amorphous indium-gallium oxide (1:1 In:Ga), 108 O atoms, defect-free, melt-quenched sample 4 by HSE06 on r2SCAN geometries (remark: such values missed their lab check; a learned potential made the glass) => overall mean magnitude of the ¹⁷O NMR quadrupolar coupling C_Q 4.62 MHz, magnitude of the ¹⁷O quadrupole coupling constant C_Q averaged over the 75 atoms with 3 metal nearest neighbors 5.34 MHz, magnitude of the ¹⁷O quadrupole coupling constant C_Q averaged over the 31 atoms with 4 metal nearest neighbors 2.78 MHz